{"formula": "tetragonal Ge2 O8 Ta1 Y1", "sg": "I-4m2", "case": "S-on-O substitution (S(O)) (site 1 of 2), 3.12% S-doped", "xc": "TM", "median optical transition energy [eV]": 7.980}
{"formula": "monoclinic Cd3 K3 Na3 Pb1 S12 Sn2", "sg": "C2", "xc": "hybrid DFT (HSE06)", "median optical transition energy [eV]": 6.793}
{"formula": "trigonal ordered Cs0.5Na2.5As", "sg": "P3m1", "xc": "hybrid DFT (HSE06)", "median optical transition energy [eV]": 3.135}
{"formula": "monoclinic Ge2 Mg1 O3", "sg": "C2/m", "xc": "DFT (PBEsol)", "median optical transition energy [eV]": 5.386, "hole effective mass (harmonic mean over directions) [m_0]": 1.708}
{"formula": "monoclinic Bi3 Mo4 N12 Y1", "sg": "C2", "xc": "hybrid DFT (HSE06)", "median optical transition energy [eV]": 4.928}
{"formula": "B20 OsSi", "xc": "GW (G₀W₀@PBEsol)", "median optical transition energy [eV]": 3.932}
{"formula": "tetragonal B2 C1 Se1", "sg": "I-42d", "xc": "rMGGAC", "median optical transition energy [eV]": 7.579}
{"formula": "monoclinic As2 Mg1 P2", "sg": "P21/c", "xc": "SCAN+rVV10", "median optical transition energy [eV]": 4.354}
{"formula": "monoclinic B3 Ga2 P5", "sg": "Cm", "xc": "DD-r2SCANH", "median optical transition energy [eV]": 6.022}
{"formula": "rhombohedral Cu1 N1 O3", "sg": "R-3c", "xc": "DFT (PBEsol)", "median optical transition energy [eV]": 1.306}
{"formula": "trigonal H6 Mg1 Sr2", "sg": "P-3m1", "xc": "PBE0", "median optical transition energy [eV]": 7.789}
{"formula": "orthorhombic Bi1 Br2 Ca8 Sb1 Te4", "sg": "C222", "xc": "sX-LDA", "median optical transition energy [eV]": 4.693}
{"formula": "rhombohedral S3 Se3 Ti1 Zr2", "sg": "R3", "xc": "r2SCAN+D3(BJ)", "median optical transition energy [eV]": 2.631}
{"formula": "SrScAgTe3", "sg": "Cmcm", "xc": "r2SCANh", "median optical transition energy [eV]": 4.487}
{"formula": "trigonal ordered Hf0.5Zr0.5SiC2", "sg": "P3m1", "xc": "DFT (PBEsol)", "median optical transition energy [eV]": 2.880}
{"formula": "monoclinic Mo1 N3 Y1", "sg": "C2/c", "xc": "hybrid DFT (HSE06)", "median optical transition energy [eV]": 6.094}